{"formula": "HfRhP", "sg": "Pnma", "case": "+3% biaxial strain in the (001) plane", "xc": "r2SCAN", "energy relative to the unstrained cell [meV/atom]": 29.69, "mean in-plane stress, positive in tension [GPa]": 10.07}
{"formula": "monoclinic Pb2H2Cl4", "sg": "P21/c", "xc": "PET-OMat-S (machine-learned potential)", "remark": "doubtful: it includes the strain energy of another functional's geometry", "energy of formation [eV/atom]": -0.7}
{"formula": "trigonal Pb3ZnS2Te2", "sg": "P3m1", "xc": "SevenNet-0 (machine-learned potential)", "remark": "without LO-TO splitting", "top optical phonon [cm-1]": 222}
{"formula": "tetragonal MgCo2B2", "sg": "I4/mmm", "xc": "HSE06", "lowest optical phonon at the zone centre (negative if imaginary) [cm⁻¹]": 244.8}
{"formula": "triclinic CdAuF5", "sg": "P-1", "xc": "HSE06", "energy of formation [eV/atom]": -1.6}
{"formula": "rhombohedral CsLaSTe", "sg": "R3m", "case": "under biaxial strain of -3.6% in the (0001) plane, other dimensions fixed", "xc": "HSE06", "mean distance to the nearest neighbour [Å]": 3.124, "shortest distance from La to its first shell of neighbours [Å]": 2.890, "longest distance from La to its first shell of neighbours [Å]": 3.178}
{"formula": "β-chromium heminitride", "sg": "P-31m", "case": "P = 16 GPa", "xc": "LAK", "computed band gap [eV]": 0.0, "observed": "Cr2N (P-31m) at ambient pressure: band gap = 0 eV (metallic, no gap)"}
{"formula": "rhombohedral SrGe2Sb2", "sg": "R-3m", "xc": "mBEEF", "energy of formation [eV/atom]": -0.3}
{"formula": "tetragonal Lu2GeTe", "sg": "I-42d", "xc": "r2SCAN", "hole mass (harmonic mean over directions) [m_e]": 0.620}
{"formula": "PdFe2Te4", "sg": "C2/m", "xc": "PET-OMat-S (machine-learned potential)", "bulk modulus [GPa]": 52}
{"formula": "monoclinic Co6Al5Ga3", "sg": "Pm", "case": "Pm ordered phase, 50% dissimilar pairs", "xc": "PET-OMat-S (machine-learned potential)", "energy of formation [eV/atom]": -0.4}
{"formula": "tetragonal FeCu", "sg": "P4/mmm", "xc": "EAM (force field)", "bulk modulus [GPa]": 122}